PBEsol gives rubidium cesium mercury arsenide (RbCsHg2As2) (space group #164) a lowest q = 0 optical phonon frequency ν_opt (minus sign if imaginary) of 30.09 cm⁻¹.

PET-MAD-S 1.6 (machine-learned potential) predicts that cadmium mercury selenide (Cd7HgSe8) (space group #156) has a lowest q = 0 optical phonon frequency ν_opt (minus sign if imaginary) of 16.35 cm⁻¹, an average lattice thermal conductivity at 300 K of 2.204 W m⁻¹ K⁻¹, an in-plane (⊥ c) lattice thermal conductivity at 300 K of 2.412 W m⁻¹ K⁻¹, a κL,c(300 K) of 1.787 W m⁻¹ K⁻¹ and an orientation-averaged phonon thermal conductivity at 300 K for isotopically pure material of 2.229 W m⁻¹ K⁻¹.